Computed values

r²SCAN run on S in place of Ir at the IrAl(110) / TaN(0001) (WC-type, Ta-terminated) coincidence interface, solute at its lowest-energy site, one per 1.14 nm², with TaN strained -0.4% and -4.2% to fit a 9:16 surface-cell match at 5.9° rotation (remark: an idealized interface, with no sites tried inside the TaN) finished: shortest S-Al distance from the solute = 2.40 angstrom, shortest S-Ta distance from the solute = 2.42 angstrom, shortest S-Ir distance from the solute = 2.54 angstrom, Voronoi polyhedral volume of the S solute atom = 14.6 Å^3